Simulation summary

r2SCAN meta-GGA gives the (011) surface of HfSnO4 (P21212) a surface energy of 1.60 J/m².
DFT (PBEsol) predicts that the (01-15) surface plane of La2MgSiO6 (No. 148) has a surface energy of 1.40 J/m².
an independent-particle absorption spectrum (r2SCAN, shifted to HSE06's gap) predicts that CdSn2GeSe4 (No. 160) (gap: HSE06, wavelength: 589, thickness: 500) has a calculated height of the onset of absorption above the band gap of 0.20 eV, a refractive index at 589 nm of 4.86 and a birefringence at 589 nm of 1.370.
r2SCAN+rVV10 predicts that CsGe (No. 15) has a bulk modulus of 15 GPa.
r2SCAN meta-GGA gives L12 Fe3Ga (Pm-3m) a share of the positive part of the expansion at 300 K that modes with a negative Grüneisen parameter cancel, by r2SCAN of 0.00 %, a mean linear thermal expansion at 300 K in the full quasi-harmonic approximation by r2SCAN of 13.6 10⁻⁶/K and an estimated high-temperature thermal pressure coefficient by r2SCAN of 6.55 MPa/K.
r2SCAN meta-GGA gives Li2Mg2SiTe (No. 166) (carriers: holes, per-atom: 0.1) a superconducting temperature with 0.1 holes per atom in r2SCAN of 0.0 K, a superconducting temperature by anisotropic theory with 0.1 holes per atom in r2SCAN of 0.0 K, an electron-phonon coupling λ with 0.1 holes per atom in r2SCAN of 0.27 and a logarithmic mean energy of the phonons that couple with 0.1 holes per atom in r2SCAN of 19.4 meV.
r2SCAN meta-GGA gives Li2NiIn2O5 (No. 15) an energy of formation of -1.77 eV per atom.
r2SCAN meta-GGA gives zinc-blende GaN (F-43m) a bulk modulus of 197 GPa. Measurements on GaN (hexagonal, P63mc) find a bulk modulus of 188 GPa.
r2SCAN meta-GGA predicts that Rb3KBi4O12 (No. 123) has a shear modulus of 81 GPa and a Young's modulus of 193 GPa.
DD-r2SCANH with spin-orbit coupling predicts that MgCd4S5 (No. 82) has a calculated band gap of 3.19 eV.
DFT (PBEsol) gives LiSc2CoC4 (No. 71) a volume of 10.3 Å³ per atom.
r2SCAN+rVV10 predicts that Mg3AsP (P3m1) has a volume of 20.1 Å³ per atom.